Simulation summary

InGaZnO4 (amorphous, low density, 5.53 g/cm³), Ga atom (bonded to 5 O; 3.61 Å from the defect) at interstitial H (charge -1; as a hydroxyl; nearest metals Zn at 2.4 Å, Zn at 2.5 Å, Zn at 2.6 Å, In at 3.3 Å and Ga at 3.4 Å) | DFT-r2SCAN (remark: such values missed their lab check; a learned potential made the glass; it may ionize in a larger cell; metals trap two of the electrons, and in HSE06 such forms are almost never as stable as charge +1; includes a lasting rearrangement of the glass; the sign means little, as η is near 1) | quadrupole coupling C_Q of ⁷¹Ga 18.2 MHz | field-gradient asymmetry η 0.92
amorphous SiO2 with a surface OH concentration of 4.1 × 10¹⁴ cm⁻², etch step (*O)3Si(OH) + HF(g) + NH3(g) → (*O)3SiF + H2O(g) + NH3(g) (HF replacing OH, with NH3 as the proton's relay), at a site where one Si atom starts bonded to O at 1.59, O at 1.61, O at 1.64, O at 1.65 Å, 1.45 nm² cell | HSE06-D3(BJ)//r2SCAN+rVV10 (remark: not checked against measurements; one patch of a glass that a learned potential made; one site of one small amorphous model; the surface is metastable, as it has a lower form) | co-adsorption energy of both molecules before reaction (negative if bound) -1.75 eV | reaction energy (from the separated reactants to the separated products) -0.29 eV | reaction energy (from the separated reactants to the adsorbed products, before desorption) -1.49 eV | desorption energy of both gaseous products 1.21 eV